zincblende GaP, (110) slab, film 15.4 angstroms in thickness by MACE-MPA-0 (machine-learned potential) → specific surface energy 0.74 J/m2 [experiment: surface energy 1.5 J/m² (single crystal, (110) face, indentation bend fracture)]